Simulation summary

r²SCAN+rVV10 on rescaled r²SCAN geometries gives the iodine interstitial (I_i) in trigonal Ni2Al3 (space group P-3m1, trigonal) (I takes a site of Al and pushes that atom out, under 1 bar each of HI and H2, if no compound forms) (remark: not checked against measurements; the lowest interstitial has a host atom off its site, which may take a high barrier to reach; in the undisturbed crystal it would dissolve less, bind to vacancies much more strongly and perhaps move faster) a log10 of the iodine solubility (atoms per host atom) at 100 °C of -62.3, a log10 of the iodine solubility (atoms per host atom) at 400 °C of -36.7 and a log10 of the iodine solubility (atoms per host atom) at 800 °C of -24.7.
DFT (r2SCAN) gives interstitial I in Mo (space group Im-3m) (under 1 bar each of HI and H2, if no compound forms) (remark: not checked against measurements; the small cell strains the interstitial, raising its energy) a log10 of the iodine solubility (atoms per host atom) at 100 °C of -155.1, a log10 of the iodine solubility (atoms per host atom) at 400 °C of -88.1 and a log10 of the iodine solubility (atoms per host atom) at 800 °C of -57.0.
RPBE on rescaled r²SCAN geometries gives the iodine interstitial (I_i) in orthorhombic NiSi (space group Pnma, orthorhombic) (I takes a site of Si and pushes that atom out, under 1 bar of I2, if no compound forms) (remark: not checked against measurements; the lowest interstitial has a host atom off its site, which may take a high barrier to reach; the small cell strains the interstitial, raising its energy) a log10 of the iodine solubility (atoms per host atom) at 100 °C of -93.6, a log10 of the iodine solubility (atoms per host atom) at 400 °C of -54.0 and a log10 of the iodine solubility (atoms per host atom) at 800 °C of -35.6.
DFT (r2SCAN) gives the iodine interstitial (I_i) in cubic NiAl (space group Pm-3m, cubic) (I takes a site of Al and pushes that atom out, under 1 bar of I2, if no compound forms) (remark: not checked against measurements; the lowest interstitial has a host atom off its site, which may take a high barrier to reach; the small cell strains the interstitial, raising its energy) a log10 of the iodine solubility (atoms per host atom) at 100 °C of -138.8, a log10 of the iodine solubility (atoms per host atom) at 400 °C of -78.4 and a log10 of the iodine solubility (atoms per host atom) at 800 °C of -50.2.